1. Ge dangling bond (backed by two O and one Ge) with added Cl near the interface of GeO2 on Ge(001) (model 2), 1.2 Å into the amorphous GeO2 from interface 1: DFT-HSE06 (remark: one site in one model; shallow levels aren't counted; a lower structure may be missing) stable defect charge state q from VBM to CBM of Ge 0.00 e